Computed values

Ga2AlP2As [P3m1], neutral As-on-Ga antisite (next to 3 As and 1 P), 24-atom cell, from the pure elements
functional: PBEsol+D3
remark: doubtful: it includes the strain energy of another functional's geometry
E_f: 1.94 eV

GeSi2C2Sn [P3m1, trigonal], neutral C vacancy (V_C) (next to 1 Si), 24-atom host supercell
functional: GGA-PBE
displacement d_max of the most displaced host atom: 0.112 angstrom

ThAl4C4 [I4/m, tetragonal], neutral Th-on-Al antisite (Th_Al), 27-atom host supercell, chemical potentials taken from the elemental phases
functional: r²SCAN+SOC
remark: doubtful: it includes the strain energy of another functional's geometry
E_f: 2.50 eV

Bi4SSe3Te2 [C2/m, monoclinic]
functional: PBE+D4
remark: without LO-TO splitting
highest Γ-point phonon frequency: 192 cm⁻¹

RhPb2 [I4/mcm], (101) surface, 6.6 Å film
functional: GGA-PBEsol
workfunction: 4.04 eV

NiAs-type PtBi [P63/mmc], (11-20) surface, 4.4 Å film
functional: r²SCAN
remark: doubtful: it includes the strain energy of another functional's geometry
surface energy: 0.43 J/m²

ordered SnS1.5Se0.5 [C2/m, monoclinic], free-standing 2D crystal, 2-layer slab
functional: r²SCAN+D3(BJ)
mean distance to the closest neighbouring atom: 2.584 angstrom
height difference Δz between the highest and lowest atoms: 9.369 angstrom
mean interlayer distance: 6.074 angstrom

Ga4AlN3P2 (11-20) [R3m, rhombohedral], 5.1 Å thin film
functional: MACE-MPA-0 (machine-learned potential)
surface energy: 0.77 J/m²

ordered Sc0.5In0.5N [R-3m, rhombohedral], neutral Sc vacancy (V_Sc), 28-atom host supercell, chemical potentials taken from the elemental phases
functional: GGA-PBE
E_f: 8.53 eV

CsOs2O6 [I41/amd, tetragonal], neutral Cs vacancy (V_Cs), 36-atom host supercell, chemical potentials taken from the elemental phases
functional: GGA-PBEsol
E_f: 3.57 eV

TaNbP2 [Cm], Ge substituting for P (site 1 of 6), 16.7% Ge
functional: PBE+SOC
remark: doubtful
density of electronic states g(E) within roughly 0.4 eV on either side of the Fermi level: 0.356 states/eV per atom

Sr2HfTiO6 [I4/m, tetragonal], neutral Ti-on-Hf antisite (Ti_Hf), 40-atom host supercell
functional: GGA-PBE
mean outward NN displacement Δr around the defect: -0.069 angstrom
displacement d_max of the most displaced host atom: 0.139 angstrom

Mg6As2BiSb [C2, monoclinic], neutral Sb-on-As antisite (Sb_As) (site 1 of 2), 30-atom host supercell
functional: r²SCAN
calculated largest energy gap near the Fermi level: 1.100 eV
calculated energy separation between the highest filled and lowest empty states: 1.100 eV

Fe2Cu4PtNi [Amm2]
functional: GGA-PBEsol
volume: 11.9 A^3/atom

Ca2PbF6 (10-10) [P-3m1, trigonal], 3.5 Å thin film
functional: RPBE
remark: doubtful: it includes the strain energy of another functional's geometry
surface energy: 0.42 J/m²

CuBiTeSe [Pmc21], (010) surface, 4.4 Å film
functional: PW91
VBM depth below vacuum: 4.64 eV

Al2InGaSb4 [P-42m, tetragonal]
functional: r²SCAN
volume: 30.7 A^3/atom

PbO-type iron telluride, free-standing 2D crystal, 1 monolayer
functional: SevenNet-l3i5 (machine-learned potential)
remark: doubtful: it includes the strain energy of another functional's geometry
formation energy from the elements: -0.08 eV/atom

orthorhombic NiGe [Pnma], (010) surface, 6.9 Å film
functional: GGA-PBEsol
workfunction: 4.69 eV

YAl4N5 [Immm, orthorhombic]
functional: SevenNet-l3i5+D3(BJ) (machine-learned potential)
highest Γ-point phonon frequency of the simulation cell: 839.0 cm⁻¹

GaAlN2 [R-3m], (11-20) surface, 8.9 Å film
functional: GGA-PBE
electron affinity (EA): 4.35 eV

W3Ge2Si4 (100) [Fmm2, orthorhombic], 6.9 Å thin film
functional: r²SCAN
workfunction: 4.36 eV

Sc3BiO4S2 [Amm2, orthorhombic]
functional: GGA-PBEsol
formation energy from the elements: -2.47 eV/atom

IrSbS (100) [Pmn21, orthorhombic], 7.7 Å thin film
functional: PET-MAD-S 1.6 (machine-learned potential)
surface energy: 1.57 J/m²